{"compound": "NaSrSb", "space_group": "F-43m", "method": "r2SCAN meta-GGA", "highest piezoelectric coupling k² for thickness-shear vibration [%]": 3.5, "highest e31,f of a substrate-clamped film [C m⁻²]": 0.24, "(e31,f²/ε)_max [GPa]": 0.7}
{"compound": "LiSiBO4", "space_group": "Pc", "method": "r2SCAN meta-GGA", "highest piezoelectric coupling k² for thickness-shear vibration [%]": 3.7, "highest e31,f of a substrate-clamped film [C m⁻²]": 0.39, "(e31,f²/ε)_max [GPa]": 2.9}